Computed values

Within DD-PBE0 on HSE06 geometries, B_Si-Mg_Si in 4H-carborundum (4H polytype, charge +1, spin 1, on the quasi-cubic site of Si and the quasi-cubic site of Si, about C1 symmetry, nucleus: Si with 4 C at 1.87 to 1.90 Å, 1.87 Å from the atom with the most spin) (remark: the isotropic part lacks core polarization) is found to have an isotropic ²⁹Si hyperfine coupling a of 9.96 MHz and an axial ²⁹Si hyperfine coupling b (A∥ = a + 2b) of -0.69 MHz.

In_Si-Cr_i in c-elemental silicon (charge +1, spin 2, about Cs symmetry, nucleus: Si with 3 Si at 2.34 to 2.36 Å, 1 In at 2.67 Å and 1 Cr at 2.71 Å, 2.71 Å from the atom with the most spin, mean of 2 alike) was studied in r²SCAN on HSE06 geometries (remark: the isotropic part lacks core polarization), where its isotropic ²⁹Si hyperfine coupling a equals 8.34 MHz and its axial ²⁹Si hyperfine coupling b (A∥ = a + 2b) equals 2.83 MHz.